First-principles data

At the r2SCAN+rVV10 with HSE06 band edges level, AuSn(10-11)/BaSe(100) (remark: this method failed a lab check: a barrier's change between two metals on one substrate) shows an E$_c$ − E$_F$ at the interface of 0.980 eV and an E$_F$ − E$_v$ at the interface of 1.69 eV.
According to r2SCAN+rVV10, PtTe2 on WSeTe has an areal binding energy of 15.6 meV Å⁻², an interlayer spacing of 3.85 angstrom and an interfacial dipole step ΔV of 0.153 eV.
At the r2SCAN+rVV10 level, a film of AgScSe$_2$(10-10) on ZnO(0001)A shows a work of separation W$_{sep}$ of 1.72 J m⁻², a minimum distance across the interface d$_{min}$ of 1.88 angstrom and an interface dipole barrier of 0.503 eV.
Measurements on Ta2Si (I4/mcm) find a formation enthalpy of -30.7 kcal/mol (298 K). According to DFT-r2SCAN, tetragonal Ta$_2$Si (space group I4/mcm) has a formation enthalpy of -0.61 eV per atom.
According to r2SCAN+rVV10, a film of Pt(100) on Cu$_2$HgGeS$_4$(001) has a minimum distance across the interface d$_{min}$ of 2.26 angstrom and an interface dipole barrier of 1.13 eV.
According to r2SCAN+rVV10, a film of Sr$_2$Nb$_5$O$_9$(001) on Si$_2$N$_2$O(010) has a minimum distance across the interface d$_{min}$ of 1.64 angstrom and an interface dipole barrier of -2.06 eV.
At the r2SCAN+rVV10 level, a film of Mo$_3$Ge(100) on cubic C(100) (remark: this method failed a lab check: work of separation) shows a work of separation W$_{sep}$ of 4.37 J m⁻².
According to r2SCAN+rVV10, a film of SrBi$_2$O$_4$(100) on cubic GeTe(110) has a work of separation W$_{sep}$ of 0.367 J m⁻², a minimum distance across the interface d$_{min}$ of 3.67 angstrom and an interface dipole barrier of -0.321 eV.
At the r2SCAN+rVV10 level, a film of Sn(100) on CuAl(11-2), lattice match 3 shows a work of separation W$_{sep}$ of 1.58 J m⁻², a minimum distance across the interface d$_{min}$ of 2.58 angstrom and a work function of Sn minus that of CuAl of -0.308 eV.
At the r2SCAN+rVV10 with HSE06 band edges level, YbHg(110)/MgWO$_4$(110) (remark: this method failed a lab check: a barrier's change between two metals on one substrate) shows an E$_c$ − E$_F$ at the interface of 0.341 eV and an E$_F$ − E$_v$ at the interface of 4.47 eV.
At the r2SCAN+rVV10 with HSE06 band edges level, P4mm PbTiO3(210) on I-42m Cu2CdSiTe4(001) shows a hole barrier from PbTiO$_3$ into Cu$_2$CdSiTe$_4$ of -1.51 eV and an electron barrier from Cu$_2$CdSiTe$_4$ into PbTiO$_3$ of 0.204 eV.
According to HSE06 + SOC, an InAs/AlAsSb (Sb fraction 0.75) heterostructure, (001) orientation, at the in-plane lattice constant of InAs has an electron barrier from InAs into AlAs$_{0.25}$Sb$_{0.75}$ of 1.22 eV, a hole barrier from InAs into AlAs$_{0.25}$Sb$_{0.75}$ of -0.107 eV, a computed band gap of InAs of 0.300 eV and a computed band gap of AlAs$_{0.25}$Sb$_{0.75}$ of 1.41 eV.